HSE06-D3(BJ)//r²SCAN+rVV10 predicts that the reaction Y-O-H* + ZnEt2 → Y-O-ZnEt* + C2H6 (next cycle's ligand exchange; following O-H* + YCp3 → O-Y(C5H5)2* + CpH and then O-Y(C5H5)2* + H2O → O-Y(C5H5)(OH)* + CpH and then O-Y(C5H5)(OH)* + H2O → O-Y(OH)2* + CpH; the grafted Y is bonded to three O and one OH of the surface) on (101) surface of α-cristobalite SiO$_2$ with 4.9 Q³ silanols per nm² (slab area 1.63 nm² per cell) (remark: not checked against measurements; a surface group had already gained or lost an atom, unlike in the equation; the reference surface relaxed to a lower form; the starting fragment isn't quite the equation's) has a reactant adsorption energy (negative if bound) of -1.00 eV, a ΔE$_{rxn}$ (separated reactants → separated products) of -1.06 eV, a pre-desorption reaction energy E$_{rxn}$ (vs. separated reactants) of -1.35 eV and a desorption energy E$_{des}$ of the gaseous product of 0.29 eV.

rev-vdW-DF2//r²SCAN+rVV10 predicts that the etch step Cl2(g) → Cl (on a further Si) + Cl (on a further Si), with the surface's Si-Si and Si-Si parted, and Si-H formed (the first reaction of Cl2 near the Si-Si back bond of (*Si)2SiCl2; once the site has reacted with 1 HCl) on Si(111) with one H bonded to every outermost Si atom (1.15 nm^2 surface supercell) (remark: not checked against measurements) has an adsorption energy before reaction (negative if bound) of -0.26 eV and a reaction energy ΔE$_r$ from the isolated reactants to the product of -0.96 eV.